DFT results

(010)-oriented Rh<sub>5</sub>Ti<sub>3</sub> surface (Pbam, #55), Rh termination above Ti / r²SCAN / E<sub>vac</sub> − E<sub>F</sub> 4.25 eV
Sc6O (P-31m), (0001) surface, ending in 3 Sc over O / r²SCAN / E<sub>vac</sub> − E<sub>F</sub> 3.79 eV